Calculated properties

Compound, Symmetry, Method, Remark, ΔE_mix vs. Pm Pt4GeSi3 and Pm Ni4GeSi3 [meV atom⁻¹]
Ni3PtGeSi3, Pm, RPBE, doubtful: it includes the strain energy of another functional's geometry, -1.225
NiPt3GeSi3, Pm, WC, doubtful: it includes the strain energy of another functional's geometry, 6.084
ordered NiPtGe0.5Si1.5, Pm, RPBE, doubtful: it includes the strain energy of another functional's geometry, 16.83